Simulation summary

MACE-MPA-0 (machine-learned potential) gives rhombohedral Fe4Co3 (R-3m) a bulk modulus B0 of 208 GPa.
WC gives tetragonal LiAlS2 (I-42d) a bulk modulus B0 of 47 GPa.
PET-OMAD-S (machine-learned potential) gives trigonal Mg2Ag3In (P-3m1) a bulk modulus B0 of 73 GPa.
DFT (PBEsol) gives Sr4Rh2Au2CN (I4/mmm) a bulk modulus B0 of 73 GPa.